DFT results

Within HSE06+D3, ordered Hg0.5Cd0.5I2 [#12] is found to have a volume of 34.5 Å³ per atom.